thermal ALD of CoSi2 on Co/Si-terminated CoSi2(110) from Co(EtCp)2, then SiHCl3, then H2, doses: 10 Pa for 2 s then 100 Pa for 10 s then 100 Pa for 10 s, with 5 s purges by a mean-field microkinetic model on optB88-vdW//rev-vdW-DF2 (worse than guessing on published processes) (remark: this model missed its lab check; growth from the precursor alone may be false; the model has no sink for the precursor's carbon, so any that stays limits growth; some by-products' volatility is assumed; no growth of CoSi2; that may be false, as this functional puts deposition too far uphill) => net number of Co atoms deposited per unit area per cycle at 100 °C 0.00 atoms/nm², net number of Si atoms deposited per unit area per cycle at 100 °C -0.011 atoms/nm²
thermal ALD of Co on Co(0001) from CoCp2, then O2, then CH3OH, doses: 10 Pa for 2 s then 100 Pa for 10 s then 100 Pa for 10 s, with 5 s purges by a mean-field microkinetic model on rev-vdW-DF2 (worse than guessing on published processes) (remark: this model missed its lab check; may miss an oxide, with no Hubbard U; the model has no sink for the precursor's carbon, so any that stays limits growth; saturation is unsure, as dense layers rebuild the surface; self-limited growth) => net number of Co atoms deposited per unit area per cycle at 200 °C 1.6 atoms/nm², net number of Co atoms deposited per unit area per cycle at 300 °C 1.6 atoms/nm², net number of Co atoms deposited per unit area per cycle at 400 °C 0.85 atoms/nm²